When S bound to a monovacancy in Co (cobalt metal) (Fm-3m) (ferromagnetic state, 12-fold Co-coordinated S, including the cost of creating the vacancy, H2S as S source and H2 as by-product) is calculated with RPBE (remark: not checked against measurements; it has a very soft mode at the vacancy, so its vibrations are rough), the E_sol (with ZPE) is 1.10 eV. When the reaction Ti(N(CH3)2)2Cl2* → Ti(CH3NCH2)(N(CH3)2)Cl2* + H* on Al-terminated γ-TiAl(110) precovered with 3.7 CH3CH(CH2)CH3 per nm² (in-plane cell area 1.37 nm²) is calculated with RPBE//rev-vdW-DF2 (remark: the barrier may be too high, as the path starts above the reactants' lowest state; the surface itself rearranges; the layer rearranges into a higher form than its reference, and a lower one may exist; may include a further rebuilding of the surface), the E_a,app (from the gas-phase reactant) is 3.58 eV. We ran BEEF-vdW on rescaled rev-vdW-DF2 geometries on subsurface interstitial B under the Si-terminated NiSi2(111) surface (2.0 B atoms/nm², most stable site 2.58 to 5.16 Å deep) (remark: the same calculation in rev-vdW-DF2 missed its lab check on pure metals) and found that its E_abs = E(host + B) − E(host) − [E(BH3, gas) − 3/2 E(H2, gas)] is 2.10 eV and its E − E(B on surface) is 1.12 eV. When an O atom (bonded to 2 In and 2 Zn; 2.73 Å from the defect) at interstitial H (charge -1; as a hydroxyl; nearest metals Zn at 2.4 Å, Zn at 2.5 Å, Zn at 2.5 Å, Zn at 2.5 Å and In at 3.1 Å) in amorphous In-Zn oxide (In:Zn = 1:2) is calculated with r2SCAN meta-GGA (remark: such values missed their lab check; a learned potential made the glass; it may ionize in a larger cell; metals trap two of the electrons, and in HSE06 such forms are almost never as stable as charge +1; includes a lasting rearrangement of the glass), the NQCC C_Q for ¹⁷O is -1.98 MHz and the quadrupolar asymmetry is 0.54. When an O atom (neighbours Ga at 2.02 Å (which has 5 O), In at 2.07 Å (5 O), In at 2.11 Å (5 O), Ga at 2.20 Å (5 O); 2.73 Å from the defect) at an O vacancy (charge 0; the missing O was bonded to 2 In and 2 Ga; nearest metals Ga at 1.5 Å, In at 1.9 Å, In at 2.3 Å, Ga at 2.5 Å and Ga at 3.4 Å) in amorphous In-Ga oxide (In:Ga = 1:2) (1 eV broadening, energy scale calibrated to ZnO's measured peak) is calculated with r²SCAN with half a core hole (remark: not checked against measurements; a learned potential made the glass), the O K-edge σ_abs at peak 1 of 3 is 0.93 Mb, the O K-edge XAS intensity at the top of peak 2 of 3 (as a cross section) is 0.83 Mb and the O K-edge XAS peak height (absolute cross section, 3rd of 3 peaks) is 1.02 Mb. When the splitting of surface-bound SiCl3N(CH3)2 into surface-bound N(CH3)2 and SiCl3 on the Si-terminated (210) face of HfSi (b shortest, a longest) is calculated with harmonic transition-state theory on rev-vdW-DF2 (remark: this method missed its lab check on barriers; only an estimate, as no saddle converged; further bonds break past the saddle), the log10 k_f(200 °C) in s⁻¹ is 12.5, the log10 k_f(300 °C) in s⁻¹ is 12.5, the log10 k_f(400 °C) in s⁻¹ is 12.5, the log₁₀(k_−1/s⁻¹), reverse step, per site with θ = 1 for each reacting adsorbate, T = 300 °C is -0.8 and the log₁₀ of the surface reaction probability per collision from the gas phase at 300 °C is 0.0. When Y-site Al next to O-site N in cubic yttrium(III) oxide (charge -1, C1 symmetry, atom: the defect's N, with 1 Al and 3 Y as neighbours) is calculated with r2SCAN meta-GGA, the largest eigenvalue of the on-site force-constant matrix (all other atoms held fixed) is 16.3 eV/Å², the second-largest eigenvalue of the single-atom Hessian (all other atoms frozen) is 10.2 eV/Å² and the on-site IFC (softest axis, other atoms fixed) is 9.01 eV/Å². When the step RuOF4* + Si* → RuOF3* + SiF* on Ru(0001) with a preadsorbed Si coverage of 11.8 nm⁻² (in-plane cell area 1.02 nm²) is calculated with harmonic transition-state theory on rev-vdW-DF2 (remark: this method missed its lab check on clean surfaces' barriers; the surface itself rearranges; an adsorbed state may be short-lived; it may split as it lands; the layer has a lower arrangement that the search missed; the barrier may be too high, as the path starts above the reactants' lowest state; the layer rearranges into a higher form than its reference, and a lower one may exist; only an estimate, as no saddle converged; may be too fast, as any rise to the separated fragments isn't counted), the common logarithm of the rate constant of the forward reaction in s⁻¹ per site, at 200 °C and unit coverages is -3.9, the common logarithm of the rate constant of the forward reaction in s⁻¹ per site, at 300 °C and unit coverages is -0.9 and the common logarithm of the rate constant of the forward reaction in s⁻¹ per site, at 400 °C and unit coverages is 1.1. We ran HSE06 on r²SCAN geometries on an O atom (bonded to 4 In; to 3 In without the defect; 3.51 Å from the defect) at an O vacancy (charge 0; the missing O was bonded to 3 In; nearest metals In at 1.5 Å, In at 2.3 Å, In at 2.8 Å, In at 3.8 Å and In at 3.9 Å) in a-In–Ga–Zn–O with cation ratio In:Ga:Zn = 4:1:1 (remark: such values missed their lab check; a learned potential made the glass; includes a lasting rearrangement of the glass) and found that its NQCC C_Q for ¹⁷O is 3.17 MHz. We ran optB88-vdW//rev-vdW-DF2 on on Ir(100), the step Ir(cyclo-CCHCHCHCH)(a) → Ir(a) + cyclo-CCHCHCHCH(a) (remark: the same calculation in rev-vdW-DF2 missed its lab check; an adsorbate's ring lies on the surface, and has nearly left its metal) and found that its activation energy from the adsorbed reactant is 0.48 eV. When the complex of Nb(CH3)Cl4 with Ga(CH3)2Cl formed when NbCl5 and Ga(CH3)3 exchange ligands in the gas phase (calculated as a singlet) is calculated with ωB97X-D3(BJ), the entropy with respect to the infinitely separated reactants (298 K, 1 bar) is -167.8 J/(mol K), the r(Cl–Ga) for the extra bond linking the two reactants is 2.39 angstrom, the Mayer bond order for the additional inter-reactant Cl-Ga bond is 0.45 and the overall charge on the first reactant's atoms by Hirshfeld (stockholder) partitioning is -0.02 e. When Zr-site La next to Hf-site W in HfZrO4 (hafnium zirconate) (Pc) (polar orthorhombic phase, Hf and Zr in alternate (001) planes, charge -1, spin 1, about C1 symmetry, nucleus: Zr with 7 O at 2.04 to 2.25 Å, 3.43 Å from the atom with the most spin) is calculated with r²SCAN on HSE06 geometries (remark: hardly checked against measurements for such a metal; the isotropic part is numerically unsure by about 3 MHz; the isotropic part lacks core polarization; in a test radical the isotropic part was over 25% off the all-electron value), the isotropic ⁹¹Zr HFCC is -5.35 MHz. When He at a vacancy trap on the Si sublattice of RuSi (ruthenium monosilicide) (Pm-3m) is calculated with RPBE on rescaled r²SCAN geometries (remark: not checked against measurements), the log10 of the vacancy-to-host-atom ratio at which half of the helium is trapped at 100 °C is -58.9, the log10 of the vacancy-to-host-atom ratio at which half of the helium is trapped at 400 °C is -32.5 and the log10 of the vacancy-to-host-atom ratio at which half of the helium is trapped at 800 °C is -20.2. When diffusion of Zr along the Σ3 (112) symmetric tilt grain boundary with a [1-10] tilt axis in bcc Mo is calculated with GGA-PBEsol (remark: the same calculation in r2SCAN missed its lab check), the activation energy for migration of the Zr–vacancy pair on Mo sites along [1-10] is 1.66 eV and the activation energy for migration of the Zr–vacancy pair on Mo sites along [11-1] is 1.70 eV. We ran r²SCAN on r²SCAN+rVV10 geometries on adsorbed RuCp2 (with a ligand detached from its metal) on clean AlN(10-10) slab (at a coverage of 1.08/nm²) (remark: partly dissociated, with a bond stretched by over 18%) and found that its change in vacuum level on adsorption (after minus before) is -1.15 eV. When the reaction AlBr2I* → AlBrI* + Br* on Al-terminated D023-ZrAl3(110) is calculated with RPBE//rev-vdW-DF2 (remark: this method puts whole depositions too far uphill), the reaction energy for separately adsorbed reactants and products is -0.22 eV. We ran PBEsol ΔSCF on r²SCAN+rVV10 geometries on an O atom (bonded to C and Hf) of intact adsorbed Hf(OMe)4 on OH-terminated anatase TiO2(001) (4.7 terminal OH nm⁻²) (at a coverage of 0.78/nm²) (remark: not checked against measurements; the real surface's full reconstruction is left out) and found that its O 1s core-level shift (CLS) from the O with bonded neighbors C and Hf in an isolated Hf(OMe)4 molecule is 0.05 eV. We ran r2SCAN meta-GGA on Mn in an interstitial position in alpha-niobium(IV) oxide (remark: this charge state isn't settled) and found that its closest manganese–oxygen distance, charge state +7 is 1.93 angstrom, its closest manganese–oxygen distance, charge state +4 is 1.95 angstrom, its closest manganese–oxygen distance, charge state +2 is 1.94 angstrom and its closest manganese–oxygen distance, charge state +1 is 1.94 angstrom. We ran r²SCAN on HSE06 geometries on O-site N next to Al-site Zn in sapphire (aluminium oxide) (charge 0, spin 1, about C1 symmetry, nucleus: Al with 5 O at 1.84 to 1.97 Å and 1 N at 1.90 Å, 1.9 Å from the atom with the most spin) and found that its aluminum-27 nuclear quadrupole coupling eQV_zz/h is -4.85 MHz and its Voronoi spin population of the atom is -0.007 electrons. We ran rev-vdW-DF2 on an ordered monolayer of the amine C8H19N (R-NH2 → RNH2*, R = octyl) on uncovered β-Ga2O3 (010) surface (2.91 molecules/nm², 2 per cell) (remark: this kind of calculation missed its lab check; includes a rearrangement of the surface) and found that its d_SAM (top uncoated-surface atom to top adsorbate atom, excl. H) is 6.8 angstrom. When the reaction O-H* + ZnMe2 → O-ZnMe* + CH4 (first ligand exchange) on hydroxylated rutile SnO2(110) with 4.7 on-top OH and 4.7 bridging OH per square nanometre (A = 1.29 nm² per surface cell) is calculated with HSE06-D3(BJ)//r²SCAN+rVV10 (remark: r2SCAN+rVV10 missed its lab check on barriers; sensitive to the slab's thickness), the surface reaction barrier from the adsorbed reactant, E_act is 0.39 eV, the transition-state energy relative to the separated reactants is -0.13 eV, the barrier for the back reaction of the adsorbed products is 1.68 eV and the maximum uphill energy along the full pathway through desorption, from any state to any later one is 0.39 eV. When a surface O atom (bonded to 3 La, and to Mo of the adsorbate; 0.8 Å below the adsorbate-free surface's top heavy atom) beside intact adsorbed MoO2Cl2 on hydroxylated hexagonal La2O3(0001) with a surface OH concentration of 10.0 × 10¹⁴ cm⁻² (at a coverage of 0.83/nm²) is calculated with HSE06 ΔSCF on r²SCAN+rVV10 geometries (remark: its lab check passed, but had no case like this; one of several forms of this termination; the surface is metastable, as it has a lower form; partly dissociated, with a bond stretched by over 18%; the substrate's O line converged slowly; a bond of the surface opens; a little less sure, as it converged slowly), the E_B(O 1s) − E_B(substrate O 1s) is 1.88 eV. When perovskite SrHfO3 with 1 Bi for Sr and 1 Na for Sr in 8 formula units (lowest arrangement found, stress-free, space group P1) is calculated with r²SCAN+rVV10 (remark: not checked against measurements; functionals give different space groups), the calculated E_g is 4.51 eV. We ran HSE06 hybrid DFT on Sn on Hf's site next to interstitial N in monoclinic HfO2 (P21/c) (charge 0, spin 1/2, about C1 symmetry, nucleus: O with 3 Hf at 2.09 to 2.18 Å, 2.59 Å from the atom with the most spin) and found that its p contribution to the site's PAW-sphere spin magnetisation is 0.019 electrons. We ran r2SCAN meta-GGA on interstitial Rh in amorphous CaMgSi2O6 (q = +3, midgap Fermi level, mean over the most stable site in each supercell) (remark: not checked against measurements; a learned potential made the glass) and found that its heat of solution relative to bulk Rh is 4.22 eV and its solution energy relative to an isolated Rh atom is -1.19 eV. We ran r²SCAN+rVV10 on the etch step (*Ge)2(*GeF)GeF + H2O(g) → (*Ge)2GeF(OH) + *GeHF (H2O breaking the Ge-Ge dimer bond) on F/Ge(100)-(2×1) with F-Ge-Ge-F dimers (simulation cell of 1.28 nm²) and found that its Δμ_⊥ per cell (initial surface → adsorbed products, outward positive) is 0.46 e Å. When Ga-site In next to Ga-site Li in wurtzite gallium(III) nitride (charge -1, spin 1/2, about Cs symmetry, nucleus: In with 4 N at 2.08 to 2.13 Å, part of the defect, 5.05 Å from the atom with the most spin) is calculated with r²SCAN on HSE06 geometries, the e²Qq/h of ¹¹⁵In is -101 MHz and the Voronoi spin population of the atom is 0.003 electrons. We ran r²SCAN+rVV10 on an N atom (bonded to 2 C and Hf, and to Si of the surface) of intact adsorbed HfCp(NMe2)3 on F/Si(100)-(2×1) (1 ML, one F per dimer atom) (at a coverage of 0.85/nm²) (remark: partly dissociated, with a bond stretched by over 18%; at best metastable, as a reacted form is lower) and found that its min. N-C bond distance is 1.47 angstrom, its largest bond length d(N–C) is 1.49 angstrom, its N–Hf bond length is 2.44 angstrom, its N–Si bond length to the surface is 1.85 angstrom and its z − z(top heavy atom of the adsorbate-free surface) is 0.2 angstrom. We ran r2SCAN meta-GGA on oxygen vacancy near the HfO2/GaN(0001) interface (depth 4.7 Å in a-HfO2 from interface 2 with the N face (000-1) of GaN, site with 3 Hf neighbours) (remark: one site in one model; shallow levels aren't counted; a lower structure may be missing) and found that its defect charge q stable over the whole GaN bandgap is 2 e. When N at a vacancy trap on the Nb sublattice of NbAl3 (niobium trialuminide) (I4/mmm) (N uptake from NH3 with H2 evolution, at a site bordered by 5 Al, counting the cost of creating the vacancy by moving one Nb to its elemental phase) is calculated with PBEsol on rescaled r²SCAN geometries (remark: not checked against measurements), the solution energy E_sol excluding zero-point energy is 3.01 eV and the E_sol incl. r2SCAN ZPE is 2.59 eV. When Zn-site Cu next to O-site N in zincite (zinc(II) oxide) (lowest-energy structure taken separately for each charge) is calculated with HSE06 hybrid DFT (remark: not checked against measurements), the thermodynamic transition level ε(0/-1) relative to the valence band maximum at a hydrostatic volumetric strain of -1.5% is 1.529 eV, the thermodynamic transition level ε(0/-1) relative to the valence band maximum at a hydrostatic volumetric strain of +1.5% is 1.523 eV, the thermodynamic transition level ε(0/-1) relative to the valence band maximum under -2% biaxial strain in the (001) plane is 1.551 eV, the thermodynamic transition level ε(0/-1) relative to the valence band maximum under +2% biaxial strain in the (001) plane is 1.512 eV, the Fermi level above E_V at which the stable charge state changes between 0 and -1, for the lowest-energy defect orientation at -1% strain under uniaxial stress along [100] is 1.536 eV and the Fermi level above E_V at which the stable charge state changes between 0 and -1, for the lowest-energy defect orientation at +1% strain under uniaxial stress along [100] is 1.530 eV. When interstitial O in amorphous In-Zn oxide (In:Zn = 2:1) (mean over sites) is calculated with HSE06 + transition-state theory with r²SCAN prefactors (remark: a learned potential made the glass; not checked against measurements; it may sooner change its charge at most sites; a lower hop is often missed), the log₁₀ of the minimum-barrier hop rate (per s) of the spare O²⁻ ion, charge -2, at 100 °C is 0.1, the log₁₀ of the minimum-barrier hop rate (per s) of the spare O²⁻ ion, charge -2, at 250 °C is 3.8 and the log₁₀ of the minimum-barrier hop rate (per s) of the spare O²⁻ ion, charge -2, at 400 °C is 5.8.